compound; symmetry; functional; remark; energy of mixing from WMoO6 and CrMoO6 in the P21 structure [meV/atom]
CrWMo₂O₁₂; P1; PET-OMat-S (machine-learned potential); doubtful: the cell and its end members may not have kept one structure; 30.52